First-principles data

When Be2Hg2MgTe5 (R3m) is calculated with r2SCAN, the calculated band gap is 0.94 eV.

We ran M11 on HfBa2STe2Se (Immm) (-0.8% equibiaxial strain in (010)) and found that its calculated band gap is 5.37 eV.

When AlNiNbTa (F-43m) (in the TaMoNiAl lattice) is calculated with HSE06, the calculated band gap is 0.00 eV.

When sulfur (C2/c) (under an applied pressure of 8 GPa) is calculated with rev-vdW-DF2, the calculated band gap is 1.24 eV. In the lab, S (Fddd) at ambient pressure shows a band gap of 2.5 eV.